Simulation summary

We ran DFT (r2SCAN) on the (111) surface of MgTiIrAl (F-43m) (ending in half a plane of Mg over Al) and found that its work function is 3.18 eV.
When F on O's site next to a vacancy of O in alpha-quartz SiO2 (P3221) is calculated with hybrid DFT (HSE06) (remark: F_O–v_O(+3) may not be converged), the binding energy (positive if they attract) (Fermi level at the valence band's top) is -0.80 eV.
When the CaO(210) surface (outermost layer CaO, subsurface CaO, from the bulk band edges) is calculated with hybrid DFT (HSE06), the electron affinity is -0.29 eV. In experiments on CaO (Fm-3m), the electron affinity is 0.8 eV (approximate).
When the monoclinic Tb₅S₇(001) surface (C2/m) (outermost layer S, subsurface Tb) is calculated with DFT (r2SCAN), the work function is 3.57 eV.